DFT results

## SrNi₂(AsO₄)₂·2H₂O (space group C2/m)
r2SCAN+U results
Ni 3d electron count per atom (filled states): 8.2
Ni 3d-band center vs. VBM (occupied states): -2.38 eV
H 1s electron count per atom (filled states): 0.4
H 1s-band center vs. VBM (occupied states): -7.88 eV
As 4s electron count per atom (filled states): 0.5
As 4s-band center vs. VBM (occupied states): -8.69 eV

## Rb2In3 (space group I4/mmm)
r2SCAN meta-GGA results
Rb 4p electron count per atom (filled states): 6.0
Rb 4p-band center vs. VBM (occupied states): -12.97 eV
In 5s electron count per atom (filled states): 1.2
In 5s-band center vs. VBM (occupied states): -5.12 eV
In 5p electron count per atom (filled states): 2.3
In 5p-band center vs. VBM (occupied states): -2.09 eV

## CsH₄NO (space group P2₁/c)
r2SCAN+rVV10 results
H 1s electron count per atom (filled states): 0.4
H 1s-band center vs. VBM (occupied states): -5.74 eV

## strontium hydride fluoride (SrHF) (space group P4/nmm)
r2SCAN meta-GGA results
H 1s electron count per atom (filled states): 1.7
H 1s-band center vs. VBM (occupied states): -1.31 eV
F 2p electron count per atom (filled states): 5.8
F 2p-band center vs. VBM (occupied states): -4.70 eV

## silver indium diphosphate (AgInP₂O₇) (space group P2₁/c)
r2SCAN meta-GGA results
Ag 4d electron count per atom (filled states): 9.9
Ag 4d-band center vs. VBM (occupied states): -0.85 eV
In 5s electron count per atom (filled states): 0.5
In 5s-band center vs. VBM (occupied states): -7.27 eV
In 5p electron count per atom (filled states): 0.8
In 5p-band center vs. VBM (occupied states): -5.55 eV

## Ba₂Ga₆IrNi (space group R3̄m)
r2SCAN meta-GGA results
Ga 4s electron count per atom (filled states): 1.2
mean energy of the filled gallium 4s states measured from the Fermi level: -6.59 eV
Ga 4p electron count per atom (filled states): 2.3
mean energy of the filled gallium 4p states measured from the Fermi level: -3.27 eV

## C₂₂H₈F₁₄N₂O₄ (space group P1̄)
r2SCAN+rVV10 results
N 2p electron count per atom (filled states): 3.5
N 2p-band center vs. VBM (occupied states): -5.44 eV
F 2p electron count per atom (filled states): 5.2
F 2p-band center vs. VBM (occupied states): -5.50 eV

## O₁₃Pb₄Ta₂Ti₂ (space group Imm2)
r2SCAN meta-GGA results
Pb 6s electron count per atom (filled states): 1.8
Pb 6s-band center vs. VBM (occupied states): -5.48 eV
Pb 6p electron count per atom (filled states): 0.9
Pb 6p-band center vs. VBM (occupied states): -3.05 eV
Ti 3d electron count per atom (filled states): 1.9
Ti 3d-band center vs. VBM (occupied states): -2.89 eV

## GeInSr (space group Pnma)
r2SCAN meta-GGA results
Ge 4p electron count per atom (filled states): 3.3
mean energy of the filled germanium 4p states measured from the Fermi level: -2.56 eV

## Cu₂SbTe₂ (space group P6₃/mmc)
r2SCAN+rVV10 results
Cu 3d electron count per atom (filled states): 9.7
mean energy of the filled copper 3d states measured from the Fermi level: -3.49 eV
Sb 5s electron count per atom (filled states): 1.9
mean energy of the filled antimony 5s states measured from the Fermi level: -9.34 eV
Sb 5p electron count per atom (filled states): 3.2
mean energy of the filled antimony 5p states measured from the Fermi level: -4.10 eV

## K₃Sc₂Se₆Y (space group C2/m)
r2SCAN+rVV10 results
K 3p electron count per atom (filled states): 6.0
K 3p-band center vs. VBM (occupied states): -13.43 eV
Y 4d electron count per atom (filled states): 1.8
Sc 3d electron count per atom (filled states): 1.6
Se 4p electron count per atom (filled states): 4.9
Se 4p-band center vs. VBM (occupied states): -1.82 eV

## F₅Ge₄O₂₉Y₁₄ (space group P1)
r2SCAN meta-GGA results
O 2p electron count per atom (filled states): 4.9
O 2p-band center vs. VBM (occupied states): -1.86 eV
F 2p electron count per atom (filled states): 5.6
F 2p-band center vs. VBM (occupied states): -3.88 eV

## Ag₂MgTi (space group Fm3̄m)
r2SCAN meta-GGA results
Ti 3d electron count per atom (filled states): 3.1
mean energy of the filled titanium 3d states measured from the Fermi level: -1.24 eV
Ag 4d electron count per atom (filled states): 9.8
mean energy of the filled silver 4d states measured from the Fermi level: -5.31 eV

## As₂Ti₃Zr (space group I4mm)
r2SCAN meta-GGA results
As 4p electron count per atom (filled states): 3.8
mean energy of the filled arsenic 4p states measured from the Fermi level: -4.26 eV

## AuIrSr₃ (space group C2/m)
r2SCAN meta-GGA results
Ir 5d electron count per atom (filled states): 8.4
mean energy of the filled iridium 5d states measured from the Fermi level: -2.70 eV
Au 5d electron count per atom (filled states): 9.9
mean energy of the filled gold 5d states measured from the Fermi level: -4.55 eV

## In₃La₇ (space group Immm)
r2SCAN meta-GGA results
In 5p electron count per atom (filled states): 2.1
mean energy of the filled indium 5p states measured from the Fermi level: -1.24 eV